DFT results

[HSE06 on r2SCAN geometries] low-density a-InGaZnO4 (ρ = 5.24 g/cm³), O atom (bonded to 1 In, 1 Ga and 1 Zn; 3.33 Å from the defect) at interstitial H (charge -1; as H on metal; nearest metals Ga at 1.6 Å, Zn at 3.1 Å, Zn at 3.2 Å, Ga at 3.2 Å and Zn at 3.3 Å) (remark: such values missed their lab check; a learned potential made the glass; usually not the lowest form at this charge): C_Q(¹⁷O) = 4.71 MHz
[HSE06 on r2SCAN geometries] amorphous In-Ga-Zn oxide (In:Ga:Zn = 3:1:1), O atom (bonded to 3 In and 1 Zn; 3.96 Å from the defect) at an O vacancy holding one H (charge +1; as H on metal; the missing O was bonded to 1 In and 3 Zn; nearest metals Zn at 2.0 Å, Zn at 2.1 Å, Zn at 2.4 Å, In at 2.5 Å and In at 3.0 Å) (remark: such values missed their lab check; a learned potential made the glass): C_Q(¹⁷O) = -2.40 MHz
[LAK on r2SCAN geometries] amorphous In-Zn oxide (In:Zn = 1:3), O atom (bonded to 2 In and 2 Zn at 1.91 to 2.33 Å), defect-free, quenched sample 3 (remark: such values missed their lab check; a learned potential made the glass): C_Q(¹⁷O) = -2.63 MHz
[LAK on r2SCAN geometries] amorphous In-Ga-Zn oxide (In:Ga:Zn = 1:3:2), O atom (bonded to 2 In, 1 Ga and 1 Zn; to 1 In, 1 Ga and 1 Zn without the defect; 2.75 Å from the defect) at an O vacancy (charge 0; the missing O was bonded to 2 In and 1 Ga; nearest metals Ga at 1.6 Å, In at 1.7 Å, In at 2.2 Å, Zn at 2.7 Å and Ga at 2.7 Å) (remark: such values missed their lab check; a learned potential made the glass): C_Q(¹⁷O) = -1.40 MHz